Calculated properties

According to rVV10, Zn$_2$SSe [P3m1] (ε$_{biax}$ = +3% in the (0001) plane) has a volume of 23 Å³/atom.